Calculated properties

HSE06 multiphonon capture (equal parabolas, linear coupling) plus radiative capture run on GaN containing the Hg–S defect complex finished: log10(h⁺ capture coeff.) = -7.96 cm³/s
r²SCAN run on NaZr4Se5 [R3m] finished: mean atomic volume = 21 Å^3/atom